HSE06 predicts that scandium indium sulfide (ScInS<sub>2</sub>) (R-3m, No. 166) has a smallest vertical energy difference, up to 5 eV, between the electron band and the next band near the conduction band edge in HSE06 of 0.55 eV and a limited electron density-of-states effective mass (HSE06) of 1.50 m_0.

HSE06 gives orthorhombic antimony trisulfide (carriers: electrons) a smallest vertical energy difference, up to 5 eV, between the electron band and the next band near the conduction band edge in HSE06 of 0.00 eV.

HSE06 predicts that ZnGa<sub>3</sub>ON<sub>3</sub> (P3m1, No. 156) has a smallest vertical energy difference, up to 5 eV, between the electron band and the next band near the conduction band edge in HSE06 of 2.31 eV.

HSE06 predicts that 2H-WSe2 (P63/mmc) has a smallest vertical energy difference, up to 5 eV, between the electron band and the next band near the conduction band edge in HSE06 of 0.73 eV and a limited electron density-of-states effective mass (HSE06) of 1.55 m_0.

HSE06 predicts that GaSiS (R-3m, No. 166) has a smallest vertical energy difference, up to 5 eV, between the electron band and the next band near the conduction band edge in HSE06 of 0.47 eV and a limited electron density-of-states effective mass (HSE06) of 0.22 m_0.

HSE06 gives rhombohedral LuCuZn₂Te₄ (No. 160) a smallest vertical energy difference, up to 5 eV, between the electron band and the next band near the conduction band edge in HSE06 of 0.76 eV and a limited electron density-of-states effective mass (HSE06) of 0.81 m_0.

HSE06 predicts that ZrSe3 (P21/m) has a smallest vertical energy difference, up to 5 eV, between the electron band and the next band near the conduction band edge in HSE06 of 0.19 eV and a limited electron density-of-states effective mass (HSE06) of 0.80 m_0.

HSE06 gives ordered PbI<sub>1.5</sub>Cl<sub>0.5</sub> (Pmn2<sub>1</sub>, No. 31) (carriers: electrons) a smallest vertical energy difference, up to 5 eV, between the electron band and the next band near the conduction band edge in HSE06 of 0.04 eV and a limited electron density-of-states effective mass (HSE06) of 1.33 m_0.

HSE06 predicts that Ba<sub>2</sub>Ge<sub>2</sub>Te<sub>5</sub> (Pna2<sub>1</sub>, No. 33) has a smallest vertical energy difference, up to 5 eV, between the electron band and the next band near the conduction band edge in HSE06 of 0.01 eV.

HSE06 gives calcium zirconium tin nitride (Ca<sub>2</sub>ZrSnN<sub>4</sub>) (R-3m, No. 166) a smallest vertical energy difference, up to 5 eV, between the electron band and the next band near the conduction band edge in HSE06 of 2.23 eV and a limited electron density-of-states effective mass (HSE06) of 1.30 m_0.

HSE06 predicts that magnesium cadmium arsenide (Mg<sub>2</sub>CdAs<sub>2</sub>) (Fdd2, No. 43) (carriers: both) has a smallest vertical energy difference, up to 5 eV, between the electron band and the next band near the conduction band edge in HSE06 of 0.11 eV, a smallest principal hole effective mass (HSE06) of 0.37 m_0, a m<sub>h</sub>* in the heaviest direction (HSE06) of 0.76 m_0, an assured HSE06 hole DOS effective mass of 0.58 m_0, a valence band complexity factor N<sub>v</sub>*K* from HSE06 of 1.1 and an assured N<sub>v</sub>*K* for holes (HSE06) of 1.1.

HSE06 gives HgPt<sub>2</sub>Se<sub>2</sub>S<sub>2</sub> (P2/m, No. 10) (carriers: electrons) a smallest vertical energy difference, up to 5 eV, between the electron band and the next band near the conduction band edge in HSE06 of 0.46 eV and a limited electron density-of-states effective mass (HSE06) of 0.75 m_0.

HSE06 predicts that rock-salt lead selenide has a smallest vertical energy difference, up to 5 eV, between the electron band and the next band near the conduction band edge in HSE06 of 1.57 eV.

HSE06 predicts that copper tantalum telluride (Cu<sub>3</sub>TaTe<sub>4</sub>) (P-43m, No. 215) has a smallest vertical energy difference, up to 5 eV, between the electron band and the next band near the conduction band edge in HSE06 of 0.28 eV.

HSE06 predicts that AlGeSe (R-3m, No. 166) has a smallest vertical energy difference, up to 5 eV, between the electron band and the next band near the conduction band edge in HSE06 of 0.21 eV and a HSE06 mean in-plane electron mass m*<sub>∥</sub> of 0.47 m_0.

HSE06 predicts that yttrium indium nitride (YIn<sub>11</sub>N<sub>12</sub>) (P3m1, No. 156) has a smallest vertical energy difference, up to 5 eV, between the electron band and the next band near the conduction band edge in HSE06 of 0.58 eV.

HSE06 gives silver niobium sulfide (AgNbS<sub>2</sub>) (R3m, No. 160) (carriers: both) a smallest vertical energy difference, up to 5 eV, between the electron band and the next band near the conduction band edge in HSE06 of 2.03 eV, a smallest principal hole effective mass (HSE06) of 0.29 m_0, a m<sub>h</sub>* in the heaviest direction (HSE06) of 1.50 m_0, an assured HSE06 hole DOS effective mass of 0.95 m_0, a valence band complexity factor N<sub>v</sub>*K* from HSE06 of 1.9 and an assured N<sub>v</sub>*K* for holes (HSE06) of 1.8.

HSE06 predicts that Ge<sub>6</sub>As<sub>2</sub>P<sub>6</sub>Se<sub>3</sub> (P31m, No. 157) (carriers: electrons) has a smallest vertical energy difference, up to 5 eV, between the electron band and the next band near the conduction band edge in HSE06 of 0.03 eV and a limited electron density-of-states effective mass (HSE06) of 1.58 m_0.

HSE06 predicts that beta-indium(III) selenide has a smallest vertical energy difference, up to 5 eV, between the electron band and the next band near the conduction band edge in HSE06 of 2.50 eV and a limited electron density-of-states effective mass (HSE06) of 1.07 m_0.

HSE06 predicts that chalcopyrite cadmium silicon arsenide (I-42d, No. 122) has a smallest vertical energy difference, up to 5 eV, between the electron band and the next band near the conduction band edge in HSE06 of 0.22 eV.

HSE06 predicts that cesium samarium telluride (CsSm<sub>5</sub>Te<sub>8</sub>) (C2/m, No. 12) (remark: without spin-orbit coupling) has a smallest vertical energy difference, up to 5 eV, between the electron band and the next band near the conduction band edge in HSE06 of 0.31 eV.

HSE06 gives Cu<sub>3</sub>PSe<sub>2</sub>S<sub>2</sub> (Pmn2<sub>1</sub>, No. 31) a smallest vertical energy difference, up to 5 eV, between the electron band and the next band near the conduction band edge in HSE06 of 0.00 eV and a limited electron density-of-states effective mass (HSE06) of 0.34 m_0.

HSE06 predicts that wurtsalt ZnZrN2 (P3m1) has a smallest vertical energy difference, up to 5 eV, between the electron band and the next band near the conduction band edge in HSE06 of 1.63 eV.

HSE06 gives calcium titanium sulfide (Ca<sub>2</sub>TiS<sub>4</sub>) (Pbam, No. 55) (carriers: electrons) a smallest vertical energy difference, up to 5 eV, between the electron band and the next band near the conduction band edge in HSE06 of 0.00 eV.